Simulation summary

Mo(NMe2)4 adsorbed on amorphous SiO2 with 4.1 F per nm², coverage 0.69 per nm², intact by ωB97M-V//r2SCAN+rVV10 (remark: not checked against measurements; one small patch, and a learned potential made the glass; the surface is metastable, as it has a lower form; at best metastable, as a reacted form is lower in r2SCAN+rVV10) -> adsorption energy (negative if bound) -0.92 eV